SiHCl2 adsorbed on Si-terminated C54-TiSi2(111) precovered with 10.3 Cl per nm², 1.36 nm² cell | RPBE//rev-vdW-DF2 (remark: the same calculation in rev-vdW-DF2 missed its lab check on clean surfaces; the surface itself rearranges; the layer rearranges into a higher form than its reference, and a lower one may exist; an adsorbed state may be short-lived; the layer has a lower arrangement that the search missed; may include a further rebuilding of the surface) | formation energy (against HCl(g), SiH4(g) and H2(g)) -0.36 eV | change in adsorption energy from the clean surface (positive if weaker) 1.02 eV
interstitial O in non-crystalline In-Ga oxide of metal ratio In:Ga = 1:2, at a site where it rests at charge 0 as a peroxide ion, with O bonded to Ga at 1.90 Å, Ga at 1.97 Å, and O bonded to In at 2.15 Å, In at 2.26 Å | DD-PBE0 (remark: a learned potential made the glass; not checked against measurements, and a related check on crystals missed; a single hole may be bound too weakly; one site in one model) | effective correlation energy U -0.78 eV
Zn/V co-substituted wurtzite AlN with cation-site fractions of 4.17% Zn and 2.08% V, fully relaxed, single Al45Zn2VN48 SQS | HSE06 (remark: the same calculation in r2SCAN+rVV10 missed its lab check) | electromechanical coupling kt² 6.6 %
interfacial N in the Rh(111)/Ti-TiN(111) coincidence interface (Ti-terminated TiN), solute coverage 1 atom per 1.00 nm², 16:13 coincidence cell, 13.9° rotation, TiN strained -0.4% and -0.4% | r2SCAN (remark: not checked against measurements; an idealized interface, with no sites tried inside the TiN; the conductor would break within itself first) | free-surface segregation energy from an interstitial site in bulk Rh (negative if bound) (solute on the Rh fracture surface) -2.24 eV
MgCp2 adsorbed on Si(100)-(2×1), with one NH2 and one H on each dimer, and every NH2 on the same side of the row, coverage 0.85 per nm², intact | r2SCAN+rVV10 (remark: partly dissociated, with a bond stretched by over 18%) | deformation energy of the surface 0.35 eV | deformation energy of the adsorbate 1.53 eV | interaction energy of the deformed adsorbate and surface -2.78 eV | nonlocal dispersion term of the adsorption energy -0.48 eV
the gas-phase reaction TaCl5 + H2S → TaCl4(SH) + HCl | transition-state theory on r2SCAN-D4//PBE0-D3(BJ) (remark: not checked against measurements; the saddle lies below the separated products; the barrier from the reactants' complex may be much higher) | log10 of the rate per molecule in s⁻¹ under 100 Pa of the co-reactant (200 °C) 0.6 | log10 of the rate per molecule in s⁻¹ under 100 Pa of the co-reactant (300 °C) 1.0 | log10 of the rate per molecule in s⁻¹ under 100 Pa of the co-reactant (400 °C) 1.3
gas-phase dissociative ionization e⁻ + CuCl(NCMe) → CuCl + MeCN⁺ + 2 e⁻, NCMe: acetonitrile | B2GP-PLYP-D3(BJ)//ωB97X-D3(BJ) (remark: not checked against measurements) | thermochemical threshold energy at 0 K 13.96 eV
ruthenium cluster (n = 2) on a bare monoclinic-phase HfO2(-111) substrate, most favorable adsorption geometry found, cluster unreacted with the surface | HSE06+D3(BJ)//r2SCAN+rVV10 (remark: the same calculation in r2SCAN+rVV10 missed its lab check; rests on an intact structure that is metastable against reacting with the surface; the program warned about an electronic state) | binding energy per atom against isolated adatoms (positive if bound) 0.72 eV | energy to detach one atom as an isolated adatom 1.44 eV
H-terminated Si(001)-(2×1), reaction H* + H* → H2(g) (recombinative desorption) at the two atoms of one dimer (Ge-H and Ge-H), 2.36 nm² supercell | r2SCAN+rVV10 (remark: this method missed its lab check on barriers) | activation barrier 2.28 eV | reverse barrier (from the adsorbed products) 0.80 eV
a-GaZnO (Ga:Zn = 5:1), Ga atom (bonded to 4 O; 3.06 Å from the defect) at interstitial H (charge +1; as a hydroxyl; nearest metals Ga at 2.4 Å, Zn at 2.4 Å, Ga at 2.6 Å, Ga at 3.1 Å and Ga at 3.2 Å) | HSE06 on r2SCAN geometries (remark: such values missed their lab check; a learned potential made the glass) | quadrupole coupling C_Q of ⁷¹Ga 22.7 MHz
pseudomorphic Ta/TiC(100) with a clean substrate surface | RPBE (remark: the same calculation in r2SCAN+rVV10 missed its lab check on wetting) | energy per atom to add monolayer 1 from the unstrained bulk metal (negative if it wets) 0.76 eV | energy per atom to add monolayer 2 from the unstrained bulk metal 0.19 eV | change in surface energy from the first monolayer, against the bulk metal 1.31 J/m² | binding energy per atom of the first monolayer against free atoms (positive if bound) 6.72 eV
adsorbed Si2H6 on 4H-SiC(0001):H with every surface Si site bearing one H, 1.02 intact molecules per nm² | ωB97M-V//r2SCAN+rVV10 (remark: not checked against measurements) | adsorption energy (negative if bound) -0.27 eV